First-principles data

ScGa2/3C-SiC(100) metal-semiconductor junction
functional: r²SCAN with HSE06 band edges
remark: this method failed its lab check
barrier height ΦBn: 0.04 eV
barrier height ΦBp: 2.18 eV

SrBi2O4(100) (C2/m) with a LaOCl(001) (P4/nmm) overlayer
functional: r²SCAN+rVV10 with HSE06 band edges
hole barrier from LaOCl into SrBi2O4: -2.40 eV
electron barrier from SrBi2O4 into LaOCl: -0.34 eV